Formula; Case; Functional; Remark; Mean energy of the Sc d level in the conduction band (above the valence band edge) [eV]; Bottom of the Sc d level in the conduction band (above the valence band edge) [eV]; Top of the Sc d level in the conduction band (above the valence band edge) [eV]; Filling of the Sc d level in the conduction band [%]; Share on Sc of the Sc d level in the conduction band [%]
bulk GaP (F-43m) in which 3.12% of the gallium sites are occupied by scandium (impurity density 7.7×10²⁰ cm⁻³); without spin-orbit coupling, periodic arrangement of neutral dopant atoms, undoped bulk r2SCAN cell dimensions; TASK on r²SCAN geometries; not checked against measurements; 2.76; 2.29; 3.42; 0.0; 46